Computed values

| Compound | Space group | System | Theory | Result |
|---|---|---|---|---|
| TaW<sub>4</sub> | No. 87 | - | HSE | E<sub>form</sub> -0.08 eV per atom |
| TaV2Ru | F-43m | - | DFT-LDA | volume per atom 13.8 Å3/atom |
| KNa<sub>2</sub>AsS<sub>4</sub> | No. 121 | - | r2SCANh | theoretical E<sub>gap</sub> 3.11 eV |
| Sc<sub>2</sub>InAlN<sub>4</sub> | No. 99 | +2.25% biaxial strain in the (001) plane, other dimensions held | GGA-PBEsol | theoretical E<sub>gap</sub> 0.24 eV |